GGA-PBEsol gives a Ga-on-Ge substitution (GaGe) in Ca2PtGe3 [P6/mmm] (1/12 substitution) a D(E) averaged from about 0.4 eV below to about 0.4 eV above EF of 0.329 states/eV per atom.
GGA-PBEsol predicts that a vanadium-on-Pd substitution (next to 5 Pd and 5 Ti) in Ti3Pd5 [P4/mmm] (1/20 substitution) has a D(E) averaged from about 0.4 eV below to about 0.4 eV above EF of 0.796 states/eV per atom, an electron spin polarization in an energy window around EF of 5.02 %, a total magnetic moment per cell of 3.89 Bohr magnetons and a largest on-site spin moment of 2.013 Bohr magnetons.
r²SCAN gives LaCo [P63/mmc] a D(E) averaged from about 0.4 eV below to about 0.4 eV above EF of 0.600 states/eV per atom, an electron spin polarization in an energy window around EF of 11.38 % and a largest on-site spin moment of 1.063 Bohr magnetons.
r²SCAN gives MnRuIr4 [P2/m] a D(E) averaged from about 0.4 eV below to about 0.4 eV above EF of 0.798 states/eV per atom, an electron spin polarization in an energy window around EF of 17.99 % and a largest on-site spin moment of 3.254 Bohr magnetons.
r²SCAN+SOC gives a neutral Rh monovacancy (VRh) in Ti5Rh3 [Im-3m] (32-atom supercell) a D(E) averaged from about 0.4 eV below to about 0.4 eV above EF of 1.038 states/eV per atom.
HSE06 predicts that a neutral Sb self-interstitial (Sb_i) in HfZrSbAs [P-3m1] (32-atom supercell) has a D(E) averaged from about 0.4 eV below to about 0.4 eV above EF of 0.323 states/eV per atom.
r²SCAN gives a neutral Ni antisite on the Pt site (NiPt) (site 1 of 3) in Pt5NiCu6 [Immm] (36-atom supercell) a D(E) averaged from about 0.4 eV below to about 0.4 eV above EF of 1.168 states/eV per atom.
GGA-PBEsol predicts that a neutral Sr monovacancy (VSr) in Sr2Pd3AuGa4 [P-4m2] (30-atom supercell) has a D(E) averaged from about 0.4 eV below to about 0.4 eV above EF of 0.484 states/eV per atom.
r²SCAN predicts that a Lu-on-Y substitution (LuY) in Y2Pt9Sb [P4/mmm] (1/4 substitution) has a D(E) averaged from about 0.4 eV below to about 0.4 eV above EF of 0.478 states/eV per atom.
vdW-DF-cx gives In substituting for Mo (site 1 of 2) in Mo2VSnS8 [P3m1] (1 in 6) a D(E) averaged from about 0.4 eV below to about 0.4 eV above EF of 0.345 states/eV per atom, an electron spin polarization in an energy window around EF of -14.14 % and a largest on-site spin moment of 0.832 Bohr magnetons.
GGA-PBEsol gives Ni substituting for Pt in Sc3Ru2Pt [P-3m1] (1 in 6) a D(E) averaged from about 0.4 eV below to about 0.4 eV above EF of 0.433 states/eV per atom.
HSE06 predicts that Ti4AgCu3Al4 [Amm2] has a D(E) averaged from about 0.4 eV below to about 0.4 eV above EF of 0.362 states/eV per atom, an electron spin polarization in an energy window around EF of 1.39 % and a largest on-site spin moment of 1.297 Bohr magnetons.
r²SCAN predicts that Zr substituting for Sc in Sc2Pt5Ge [Pbam] (1 in 8) has a D(E) averaged from about 0.4 eV below to about 0.4 eV above EF of 0.538 states/eV per atom.
WC gives a Fe-on-Ga substitution (FeGa) in MAX-phase niobium gallium carbide (Fe doping level: 25%) a D(E) averaged from about 0.4 eV below to about 0.4 eV above EF of 0.453 states/eV per atom, an electron spin polarization in an energy window around EF of -3.83 %, a total magnetic moment per cell of 1.258 Bohr magnetons and a largest on-site spin moment of 1.581 Bohr magnetons.
r²SCAN predicts that Pd3Se8 [R-3] has a D(E) averaged from about 0.4 eV below to about 0.4 eV above EF of 0.542 states/eV per atom.
rev-vdW-DF2 gives a neutral Pd monovacancy (VPd) (site 3 of 3) in Ca4RhPd3 [P4/mmm] (32-atom supercell) a D(E) averaged from about 0.4 eV below to about 0.4 eV above EF of 0.407 states/eV per atom.
HSE06+D3(BJ) gives a neutral Sn antisite on the Se site (SnSe) (site 2 of 3) in TaSn4S7Se3 [P3m1] (45-atom supercell) a D(E) averaged from about 0.4 eV below to about 0.4 eV above EF of 0.174 states/eV per atom.
EV93 predicts that Sr2MgPd4Sb3 [P-4m2] has a D(E) averaged from about 0.4 eV below to about 0.4 eV above EF of 0.434 states/eV per atom.
r²SCAN+rVV10 gives an Au-on-Ni substitution (AuNi) (site 3 of 3) in CoPdNi6 [Cmmm] (1/24 substitution) a D(E) averaged from about 0.4 eV below to about 0.4 eV above EF of 0.982 states/eV per atom, an electron spin polarization in an energy window around EF of -71.05 %, a total magnetic moment per cell of 26.14 Bohr magnetons and a largest on-site spin moment of 2.013 Bohr magnetons.
AM05 gives Sc4Cu3Ag3 [Amm2] a D(E) averaged from about 0.4 eV below to about 0.4 eV above EF of 0.702 states/eV per atom.
MS0 gives Sc5Ni2Bi [I4/mcm] a D(E) averaged from about 0.4 eV below to about 0.4 eV above EF of 1.013 states/eV per atom.
HSE06 gives an O-on-S substitution (OS) in zirconium monosulfide [P4/nmm] (1/16 substitution) a D(E) averaged from about 0.4 eV below to about 0.4 eV above EF of 0.492 states/eV per atom.
SOGGA11 predicts that ζ′-Au5Sn has a D(E) averaged from about 0.4 eV below to about 0.4 eV above EF of 0.285 states/eV per atom.
r²SCAN gives AuAg12In2Sn [P4mm] a D(E) averaged from about 0.4 eV below to about 0.4 eV above EF of 0.281 states/eV per atom.
r²SCAN gives Ru3Pt4NiAl4 [Cm] a D(E) averaged from about 0.4 eV below to about 0.4 eV above EF of 0.685 states/eV per atom.
optPBE-vdW predicts that a neutral Ca monovacancy (VCa) (10-fold site) in Ca5Ag [C2/m] (36-atom supercell) has a D(E) averaged from about 0.4 eV below to about 0.4 eV above EF of 1.132 states/eV per atom.
rVV10 predicts that TiMo3STe7 [Pm] has a D(E) averaged from about 0.4 eV below to about 0.4 eV above EF of 0.535 states/eV per atom.
GGA-PBEsol predicts that YbNi4Cd [F-43m] (remark: doubtful) has a D(E) averaged from about 0.4 eV below to about 0.4 eV above EF of 2.846 states/eV per atom and an electron spin polarization in an energy window around EF of -19.24 %.
HSE06 predicts that Y7LuC3N [R3m] has a D(E) averaged from about 0.4 eV below to about 0.4 eV above EF of 0.472 states/eV per atom and a mixing energy relative to Y8C3N and Lu8C3N in the R-3m structure of -0.839 meV atom⁻¹.
HSE06 predicts that an In-on-Mg substitution (InMg) in CaMgCu [P21/c] (1/8 substitution) has a D(E) averaged from about 0.4 eV below to about 0.4 eV above EF of 0.457 states/eV per atom.
SG4 gives WMoSTe3 [Pm] a D(E) averaged from about 0.4 eV below to about 0.4 eV above EF of 0.330 states/eV per atom.
HSE06 predicts that Sr2Zn7Al [P-4m2] has a D(E) averaged from about 0.4 eV below to about 0.4 eV above EF of 0.394 states/eV per atom.